Calculated properties

Calculations on 6H-SiC (P63mc) (started as P63mc) with GFN1-xTB (tight binding) yield an energy relative to the R3m phase of -573.3 meV/atom.